DFT results

a single Ni adatom on Al(110) was studied in transition-state theory on PBEsol with r2SCAN+rVV10's prefactor (remark: the same calculation in r2SCAN+rVV10 missed its lab check on barriers; the adatom is metastable, as it's lower once it enters or rearranges the surface; the prefactor is assumed, and may be tenfold off), where its single-path rate of place exchange between adatom and surface atom at 25 °C equals 140000 s⁻¹, its single-path rate of place exchange between adatom and surface atom at 100 °C equals 4.3e+06 s⁻¹, its single-path rate of place exchange between adatom and surface atom at 250 °C equals 2.3e+08 s⁻¹ and its single-path rate of place exchange between adatom and surface atom at 400 °C equals 2e+09 s⁻¹.
a lone Al adatom on 1.5% biaxially compressed Au(111) was studied in transition-state theory on PBEsol with r2SCAN+rVV10's prefactor (remark: not checked against measurements; the prefactor is assumed, and may be tenfold off), where its single-path rate of place exchange between adatom and surface atom at 25 °C equals 2.2e+06 s⁻¹, its single-path rate of place exchange between adatom and surface atom at 100 °C equals 3.9e+07 s⁻¹, its single-path rate of place exchange between adatom and surface atom at 250 °C equals 1e+09 s⁻¹ and its single-path rate of place exchange between adatom and surface atom at 400 °C equals 6.4e+09 s⁻¹.
a single Zr adatom on Cu(110) was studied in transition-state theory on PBEsol with r2SCAN+rVV10's prefactor (remark: the same calculation in r2SCAN+rVV10 missed its lab check on barriers; the adatom is metastable, as it's lower once it enters or rearranges the surface; the prefactor is assumed, and may be tenfold off; only a scale, as the barrier is under 3 kT), where its single-path rate of place exchange between adatom and surface atom at 25 °C equals 4.6e+11 s⁻¹, its single-path rate of place exchange between adatom and surface atom at 100 °C equals 6e+11 s⁻¹, its single-path rate of place exchange between adatom and surface atom at 250 °C equals 8.2e+11 s⁻¹ and its single-path rate of place exchange between adatom and surface atom at 400 °C equals 9.7e+11 s⁻¹.
Within transition-state theory on RPBE with r2SCAN+rVV10's prefactor, a single Mg adatom on the Ag(100) surface (remark: the same calculation in r2SCAN+rVV10 missed its lab check on barriers; the prefactor is assumed, and may be tenfold off) is found to have a single-path rate of place exchange between adatom and surface atom at 25 °C of 2e+07 s⁻¹, a single-path rate of place exchange between adatom and surface atom at 100 °C of 2.5e+08 s⁻¹, a single-path rate of place exchange between adatom and surface atom at 250 °C of 4.2e+09 s⁻¹ and a single-path rate of place exchange between adatom and surface atom at 400 °C of 2.1e+10 s⁻¹.
Within transition-state theory on RPBE, a single Nb adatom on Fe(100) (remark: the same calculation in r2SCAN+rVV10 missed its lab check on barriers; functionals disagree on its spin; the prefactor is assumed, and may be tenfold off) is found to have a single-path rate of place exchange between adatom and surface atom at 25 °C of 1.2 s⁻¹, a single-path rate of place exchange between adatom and surface atom at 100 °C of 340 s⁻¹, a single-path rate of place exchange between adatom and surface atom at 250 °C of 200000 s⁻¹ and a single-path rate of place exchange between adatom and surface atom at 400 °C of 7e+06 s⁻¹.